Computed values

When the band of the antisymmetric Si-C stretch of CH3 bonded to Si (mixed with the motion of the slab's own bonds; rock of CH3 bonded to Si; 2 modes per cell) at the reacting site before the step O-SiMe3* + SiCl4 → O-SiCl3* + SiMe3Cl (earlier: SiMe3(NMe2) binds at O-H and loses NMe2 as HNMe2) on α-cristobalite SiO2(101) surface with 4.9 single silanol groups per nm² (1.6 nm² cell) is calculated with PBEsol (remark: such values missed their lab check in r2SCAN+rVV10; less sure, as it couples to atoms that were held), the ω_harm (intensity-weighted mean) is 671 cm-1.

We ran r2SCAN+rVV10 on the band of the C-H stretch of CH2 bonded to C and N (the 2nd highest in wavenumber of 4 such; 3 modes per cell) at the reacting site after the step Si-H* + Hf(NEt2)4 → Si-Hf(NEt2)3* + HNEt2 on Si(100)-(2×1), with one H on each dimer atom (1.2 nm² cell) (remark: the product may have lower forms) and found that its ω_harm (intensity-weighted mean) is 2948 cm-1, its anharmonic wavenumber estimated from a Morse potential is 2811 cm-1 and its ω_harm (D in place of H) is 2170 cm-1.